Task: estimate the HSE06 result for FrLuS2 [P63/mmc].
Answer: calculated direct gap E_g,dir 3.248 eV

Task: estimate the PBEsol result for RbNa2Sc3S6 [Cm] (on the lattice of RbNa2Sc3Se6) (remark: doubtful: a control may not isolate what it is meant to, or may not be quite as described).
Answer: lowest zone-center optical phonon frequency (negative if imaginary) 60.67 1/cm

Task: estimate the r2SCAN result for Ge2STe [R-3m] (remark: without LO-TO splitting).
Answer: maximum zone-center phonon frequency (no LO-TO splitting) 233 1/cm

Task: estimate the rVV10 result for HfSn4S6Se4 [P3m1] (+1.5% biaxial strain in the (0001) plane) (remark: without LO-TO splitting).
Answer: maximum zone-center phonon frequency (no LO-TO splitting) 310 1/cm